Calculations on the (100) surface of Ti4N5 (space group I4/m) (13.2 Å film) with optB88-vdW yield a work function of 3.52 eV.

Calculations on AlV4B5 (space group Amm2) with PET-MAD-S 1.6 (machine-learned potential) yield a formation energy of -0.67 eV per atom.